Simulation summary

According to r2SCAN meta-GGA, Y3Cu2Ga7 (R-3m) has an E_f of -0.5 eV/atom.

According to r²SCAN+rVV10, EuGa2Te4 (Cccm) has a largest sphere-integrated spin magnetisation of 6.91 μB.